compound & case & functional & remark & result \\
\hline
wz-CdSe (P6_3mc) with Cl substituting on 6.25% of the Se sites, 1.1×10²¹ cm⁻³ & periodic array of neutral dopants, at the undoped r2SCAN+rVV10 lattice, no spin-orbit coupling & HSE06 on r²SCAN geometries & not checked against measurements & ΔE_V on doping (host-core aligned) -0.062 eV; Bloch spectral weight of the VB edge 87 %; percentage contribution of chlorine to the valence band maximum (VBM) 0.3 %; conduction-band shift ΔE_c relative to the undoped crystal, aligned at the host cores -0.235 eV; retained spectral weight at the conduction band minimum (CBM) 98 %; projection of the CBM state onto Cl 2.3 % \\
wurtzite CdS (P63mc) with In on 6.25% of the Cd sites (1.2×10²¹ cm⁻³) & periodic array of neutral dopants, at the undoped r2SCAN+rVV10 lattice, no spin-orbit coupling & HSE06 on r²SCAN geometries & not checked against measurements & ΔE_V on doping (host-core aligned) -0.051 eV; Bloch spectral weight of the VB edge 93 %; percentage contribution of indium to the valence band maximum (VBM) 0.3 %; conduction-band shift ΔE_c relative to the undoped crystal, aligned at the host cores -0.333 eV; retained spectral weight at the conduction band minimum (CBM) 84 %; projection of the CBM state onto In 15 % \\
wz-CdS (P6_3mc) with Al substituting on 6.25% of the Cd sites, 1.2×10²¹ cm⁻³ & periodic array of neutral dopants, at the undoped r2SCAN+rVV10 lattice, no spin-orbit coupling & DFT (r2SCAN) & not checked against measurements & ΔE_V on doping (host-core aligned) -0.062 eV; Bloch spectral weight of the VB edge 80 %; percentage contribution of aluminum to the valence band maximum (VBM) 0.1 %; conduction-band shift ΔE_c relative to the undoped crystal, aligned at the host cores -0.147 eV; retained spectral weight at the conduction band minimum (CBM) 97 %; projection of the CBM state onto Al 3.3 % \\
InSb:N (F-43m, N_N = 4.5×10²⁰ cm⁻³, 3.12% of Sb sites) & periodic array of neutral dopants, at the undoped r2SCAN+rVV10 lattice, no spin-orbit coupling & DFT (r2SCAN) & not checked against measurements; the doped cell's gap is inverted; the doped cell is a semimetal & ΔE_V on doping (host-core aligned) -0.038 eV; Bloch spectral weight of the VB edge 92 %; percentage contribution of nitrogen to the valence band maximum (VBM) 1.1 %; conduction-band shift ΔE_c relative to the undoped crystal, aligned at the host cores -0.550 eV; retained spectral weight at the conduction band minimum (CBM) 62 %; projection of the CBM state onto N 3.3 % \\
Zn2SnO4 (P4122) with 25% Zr substitution for Sn (3.1×10²¹ cm⁻³) & periodic array of neutral dopants, at the undoped r2SCAN lattice, no spin-orbit coupling & HSE06 on r²SCAN geometries & not checked against measurements & ΔE_V on doping (host-core aligned) -0.012 eV; Bloch spectral weight of the VB edge 98 %; percentage contribution of zirconium to the valence band maximum (VBM) 0.2 %; conduction-band shift ΔE_c relative to the undoped crystal, aligned at the host cores 0.318 eV; retained spectral weight at the conduction band minimum (CBM) 88 %; projection of the CBM state onto Zr 1.2 % \\
In2O3:Mo (Ia-3, [Mo] = 4.8×10²⁰ cm⁻³, 1.56% of In sites) & periodic array of neutral dopants, site beside 6 O, at the undoped r2SCAN lattice, site symmetry -3, no spin-orbit coupling & DFT (r2SCAN) & not checked against measurements; another form is close in energy, and other methods may prefer it; dopant states pin the Fermi level, so the carrier count is an estimate & ΔE_V on doping (host-core aligned) -0.018 eV; Bloch spectral weight of the VB edge 95 %; percentage contribution of molybdenum to the valence band maximum (VBM) 0.1 %; spin splitting at the top of the valence band (E_minority − E_majority) 0.005 eV; conduction-band shift ΔE_c relative to the undoped crystal, aligned at the host cores 0.023 eV; retained spectral weight at the conduction band minimum (CBM) 93 % \\
InSb (F-43m) with Mg on 3.12% of the In sites (4.5×10²⁰ cm⁻³) & periodic array of neutral dopants, at the undoped r2SCAN+rVV10 lattice, no spin-orbit coupling & DFT (r2SCAN) & not checked against measurements & ΔE_V on doping (host-core aligned) 0.028 eV; Bloch spectral weight of the VB edge 99 %; percentage contribution of magnesium to the valence band maximum (VBM) 0.2 %; conduction-band shift ΔE_c relative to the undoped crystal, aligned at the host cores 0.092 eV; retained spectral weight at the conduction band minimum (CBM) 96 %; projection of the CBM state onto Mg 0.3 % \\
Mo-doped MgZnO2 (Pmc2₁) with 3.12% of the Mg sites replaced by Mo (6.6×10²⁰ cm⁻³) & ordered alloy, periodic array of neutral dopants, at the undoped r2SCAN lattice, site symmetry 1, no spin-orbit coupling & LAK on r²SCAN geometries & not checked against measurements; another form is close in energy, and other methods may prefer it & ΔE_V on doping (host-core aligned) -0.014 eV; Bloch spectral weight of the VB edge 91 %; percentage contribution of molybdenum to the valence band maximum (VBM) 0.1 %; spin splitting at the top of the valence band (E_minority − E_majority) 0.005 eV; conduction-band shift ΔE_c relative to the undoped crystal, aligned at the host cores -0.002 eV; retained spectral weight at the conduction band minimum (CBM) 78 % \\
heavily tellurium-doped AlP (F-43m, 1.5×10²¹ dopant atoms/cm³ on 6.25% of the phosphorus sites) & periodic array of neutral dopants, at the undoped r2SCAN lattice, no spin-orbit coupling & LAK on r²SCAN geometries & not checked against measurements & ΔE_V on doping (host-core aligned) -0.065 eV; Bloch spectral weight of the VB edge 99 %; percentage contribution of tellurium to the valence band maximum (VBM) 8.4 %; conduction-band shift ΔE_c relative to the undoped crystal, aligned at the host cores -0.110 eV; retained spectral weight at the conduction band minimum (CBM) 99 %; projection of the CBM state onto Te 4.3 % \\
BP (F-43m) with Ge on 3.12% of the B sites (1.3×10²¹ cm⁻³) & periodic array of neutral dopants, at the undoped r2SCAN lattice, no spin-orbit coupling & HSE06 on r²SCAN geometries & not checked against measurements & ΔE_V on doping (host-core aligned) -0.025 eV; Bloch spectral weight of the VB edge 98 %; percentage contribution of germanium to the valence band maximum (VBM) 2.0 %; conduction-band shift ΔE_c relative to the undoped crystal, aligned at the host cores -0.147 eV; retained spectral weight at the conduction band minimum (CBM) 97 %; projection of the CBM state onto Ge 4.8 % \\
heavily cadmium-doped AlAs (F-43m, 1.4×10²¹ dopant atoms/cm³ on 6.25% of the aluminum sites) & periodic array of neutral dopants, at the undoped r2SCAN lattice, no spin-orbit coupling & TASK on r²SCAN geometries & not checked against measurements & ΔE_V on doping (host-core aligned) 0.222 eV; Bloch spectral weight of the VB edge 81 %; percentage contribution of cadmium to the valence band maximum (VBM) 6.7 %; conduction-band shift ΔE_c relative to the undoped crystal, aligned at the host cores 0.111 eV; retained spectral weight at the conduction band minimum (CBM) 97 %; projection of the CBM state onto Cd 3.2 % \\
InP:B (F-43m, N_B = 6.1×10²⁰ cm⁻³, 3.12% of In sites) & periodic array of neutral dopants, at the undoped r2SCAN+rVV10 lattice, no spin-orbit coupling & HSE06 on r²SCAN geometries & not checked against measurements & ΔE_V on doping (host-core aligned) 0.001 eV; Bloch spectral weight of the VB edge 95 %; percentage contribution of boron to the valence band maximum (VBM) 0.3 %; conduction-band shift ΔE_c relative to the undoped crystal, aligned at the host cores -0.151 eV; retained spectral weight at the conduction band minimum (CBM) 89 %; projection of the CBM state onto B 2.5 % \\